DFT results

Q: What does PBEsol+SOC give for monoclinic TiCoSi(010) (P21/m, no. 11) (thickness t = 3.6 Å)?
A: The workfunction is 3.93 eV.

Task: estimate the HSE06 result for the (100) surface of CdSe (P42/mnm) (11.1 Å film).
Answer: calculated direct gap E_g,dir 2.049 eV
Measurements on bulk CdSe (wurtzite, P63mc) find a band gap of 1.75 eV (298 K).

Q: What does rev-vdW-DF2 give for the (11-20) surface of SrCu3 (R-3m) (6.2 Å film)?
A: The density of states within about 0.2 eV of the Fermi energy is 0.390 states/eV per atom.

Task: estimate the vdW-DF result for the (11-20) surface of Al2BPAs2 (P3m1) (7.5 Å film) (remark: doubtful: it includes the strain energy of another functional's geometry).
Answer: E_surf 0.42 J/m2

Q: What does DSH give for a neutral vacancy on the phosphorus sublattice (VP) (site 4 of 5) in monoclinic B6P5As (Cm, no. 8) (supercell size: 24 atoms)?
A: The net magnetic moment of the simulation cell (spin only) is 1 μB and the maximum spin magnetic moment on a single atom is 0.330 μB.

Task: estimate the r2SCAN result for orthorhombic Co2Ni2GeSi3 (Fmm2, no. 42) (remark: doubtful: it includes the strain energy of another functional's geometry).
Answer: formation energy per atom -0.28 eV per atom

Q: What does r2SCAN give for tetragonal ordered InP0.2As0.8(100) (I4/mmm, no. 139) (thickness t = 7.9 Å)?
A: The workfunction is 4.87 eV.

Task: estimate the r²SCAN+rVV10 result for trigonal ordered InSe0.75S0.25 (P-3m1, no. 164).
Answer: calculated widest band gap in the vicinity of the Fermi level 0.931 eV and calculated ε(lowest unoccupied) − ε(highest occupied) 0.931 eV

Q: What does HSE06 give for tetragonal PbO2 (I4/m, no. 87)?
A: The calculated direct gap E_g,dir is 1.503 eV.

Q: What does r²SCAN+D4 give for tetragonal Cs2CuAuI6(100) (I4/mmm, no. 139) (thickness t = 4.0 Å)?
A: The ionization energy is 5.10 eV.

Q: What does BEEF-vdW give for tetragonal Ba2LaAu (P4mm, no. 99) (remark: doubtful: it includes the strain energy of another functional's geometry)?
A: The formation energy per atom is -0.33 eV per atom.

Task: estimate the r2SCAN result for orthorhombic Y7Ir2Te2 (Imm2, no. 44).
Answer: cell volume per atom 27.0 Å^3/atom

Task: estimate the BEEF-vdW result for a neutral He interstitial in Y3NiZn2Al3 (P-62m) (27-atom cell).
Answer: density of states within about 0.4 eV of the Fermi energy 0.605 states/eV per atom

Q: What does HSE06 give for monoclinic Ga4Al4ON7 (Cm, no. 8) (dopants close together) (remark: doubtful: it includes the strain energy of another functional's geometry)?
A: The pair association energy (negative favors association) is 0.273 eV.

Q: What does HSE06 give for Zn7S4Se3 (Cm)?
A: The calculated widest band gap in the vicinity of the Fermi level is 2.705 eV and the calculated ε(lowest unoccupied) − ε(highest occupied) is 2.705 eV.

Q: What does HSE06 give for Mg2Zn3STe4 (R3m)?
A: The calculated VBM–CBM gap is 2.12 eV.

Task: estimate the PBEsol result for Fe substituting for Cr in V3Cr2 (I4/mmm) (1 in 10).
Answer: energy of substitution -0.81 eV

Task: estimate the r2SCAN result for tetragonal CoNi3Cu2(110) (P4mm, no. 99) (thickness t = 7.0 Å).
Answer: calculated VBM–CBM gap 0.00 eV

Q: What does r2SCAN give for gallium-site germanium (GeGa) in trigonal SrGaSiH (P3m1, no. 156) (sublattice concentration 1/9)?
A: The calculated widest band gap in the vicinity of the Fermi level is 0.540 eV and the calculated ε(lowest unoccupied) − ε(highest occupied) is 0.000 eV.

Q: What does HSE06 give for a neutral Sc-on-Cu antisite in ScCu4Al (F-43m) (24-atom cell, from the pure elements) (remark: doubtful: it includes the strain energy of another functional's geometry)?
A: The E_f is 2.03 eV.

Task: estimate the r2SCAN result for orthorhombic FeCo2Al8(001) (Immm, no. 71) (thickness t = 15.9 Å) (remark: not the ground state; doubtful).
Answer: workfunction 4.54 eV

Q: What does SevenNet-l3i5 (machine-learned potential) give for a neutral oxygen self-interstitial (O_{i}) in monazite-type CaSO4 (P21/c, no. 14) (24-atom simulation cell, with respect to the elemental phases)?
A: The E_f is 2.50 eV.

Task: estimate the LDA result for a neutral vacancy on the barium sublattice (VBa) (5-fold site) in hexagonal Ba5InAl5 (P-6m2, no. 187) (33-atom simulation cell, with respect to the elemental phases) (remark: doubtful: it includes the strain energy of another functional's geometry).
Answer: E_f 2.39 eV

Q: What does PBEsol give for a slab cut parallel to the (11-20) plane of Zr4CSb2As (approximately 7 Å thick, with P on the outermost Sb sites)?
A: The density of states within about 0.2 eV of the Fermi energy is 0.709 states/eV per atom.

Q: What does LDA give for a neutral vacancy on the nickel sublattice (VNi) in cubic LuNi4Cd (F-43m, no. 216) (24-atom simulation cell, with respect to the elemental phases) (remark: doubtful: it includes the strain energy of another functional's geometry)?
A: The E_f is 1.87 eV.

Task: estimate the PBEsol result for a neutral H vacancy (6-fold site) in Cs2MgH4 (I4/mmm) (63-atom cell).
Answer: calculated widest band gap in the vicinity of the Fermi level 1.898 eV and calculated ε(lowest unoccupied) − ε(highest occupied) 0.557 eV

Q: What does r2SCAN give for a slab cut parallel to the (100) plane of YIn6 (around 10 Å in thickness) (remark: doubtful)?
A: The density of states within about 0.2 eV of the Fermi energy is 0.494 states/eV per atom.

Task: estimate the HISS result for the (311) surface of Pt3Al (Pm-3m) (4.7 Å film).
Answer: density of states within about 0.2 eV of the Fermi energy 0.309 states/eV per atom

Task: estimate the r2SCAN result for Mg substituting for In in Cu2InMnSe4 (I-42m) (1 in 4).
Answer: energy of substitution -0.67 eV

Q: What does PBEsol+SOC give for a neutral hydrogen interstitial (H_{i}) in hexagonal CaF2 (P-62m, no. 189) (supercell size: 27 atoms)?
A: The net magnetic moment of the simulation cell (spin only) is 1 μB, the maximum spin magnetic moment on a single atom is 0.286 μB and the largest magnitude of the atomic orbital moment μ_L is 0.001 μB.

Task: estimate the HSE06 result for silver-site tantalum (TaAg) in chalcopyrite AgInSe2 (I-42d, no. 122) (sublattice concentration 1/8).
Answer: energy of substitution 2.86 eV

Task: estimate the PBEsol result for copper-site nickel (NiCu) (site 1 of 2) in orthorhombic Cu3Si (Pmmn, no. 59) (sublattice concentration 1/24).
Answer: density of states within about 0.4 eV of the Fermi energy 0.276 states/eV per atom